| compound | symmetry | functional | remark | net magnetic moment [μB per atom] |
|---|---|---|---|---|
| ThIr₂Al | R3̄m, No. 166 | DFT-r2SCAN | - | 0.0 |
| K₃TcO₂(CN)₄ | P1̄, No. 2 | r2SCAN+rVV10 | - | 0.0 |
| NaTi₂CO₂ | P3̄m1, No. 164 | DFT-r2SCAN | - | 0.0 |
| ZnBN | P-3m1 | DFT-r2SCAN | - | 0.0 |
| Li₂CrI₆ | C2/m, No. 12 | r2SCAN+rVV10 | the magnetic order is undecided | 0.0 |
| Zn₂PCl | Pna2₁, No. 33 | r2SCAN+rVV10 | - | 0.0 |
| LiSCN (lithium thiocyanate) | Pmn2₁, No. 31 | DFT-r2SCAN | - | 0.0 |
| Mo2ReTc | P42/mmc | DFT-r2SCAN | - | 0.0 |
| AcTeBr | Pmmn, No. 59 | DFT-r2SCAN | - | 0.0 |
| Pd₈Pt₁₁Zn₅ | P4/mmm, No. 123 | DFT-r2SCAN | - | 0.0 |
| BaCuAg | Pmma, No. 51 | DFT-r2SCAN | - | 0.0 |
| Rh₃PtGaSi₃ | R3, No. 146 | DFT-PBE | - | 0.0 |
| PbSnTe₄ | P3m1, No. 156 | r2SCAN+rVV10 | - | 0.0 |
| PtThTe | P4/nmm, No. 129 | DFT-r2SCAN | - | 0.0 |
| LiBF4 | I-4 | DFT-r2SCAN | - | 0.0 |
| La₂CO | R3̄m, No. 166 | DFT-r2SCAN | - | 0.0 |
| Mo₃Se₂S₄ | C2/c, No. 15 | DFT-r2SCAN | - | 0.0 |
| Ti₃C₂As | P6₃/mmc, No. 194 | DFT-r2SCAN | - | 0.0 |
| CaWO4 | I41/a | DFT-r2SCAN | - | 0.0 |
| RaSrHg | I4mm, No. 107 | DFT-r2SCAN | - | 0.0 |
| PbPo₆Te₂ | R3̄, No. 148 | DFT-r2SCAN | - | 0.0 |
| Pt₂PdSi | I4/mcm, No. 140 | DFT-r2SCAN | - | 0.0 |
| YInO3 | R3c | DFT-r2SCAN | - | 0.0 |
| ordered Hg₀.₅Zn₀.₅S | I4̄2d, No. 122 | r2SCAN+rVV10 | - | 0.0 |
| Mg₂Zn₃Ge₄P₉ | C2, No. 5 | DFT-r2SCAN | - | 0.0 |
| LiInF₄ | Pbcn, No. 60 | r2SCAN+rVV10 | - | 0.0 |
| Au₄SnSb₃ | Imm2, No. 44 | DFT-r2SCAN | - | 0.0 |
| La₃Sn | P6₃/mmc, No. 194 | r2SCAN+rVV10 | - | 0.0 |
| ordered BiI₀.₅Cl₀.₅ | C2/m, No. 12 | r2SCAN+D3 | - | 0.0 |
| Li₄TeO₅ | I4/m, No. 87 | DFT-HSE06 | - | 0.0 |
| BaGaBi | P3̄m1, No. 164 | r2SCAN+rVV10 | - | 0.0 |
| Pb₂RhF₇ | P2₁/c, No. 14 | DFT-r2SCAN | - | 0.0 |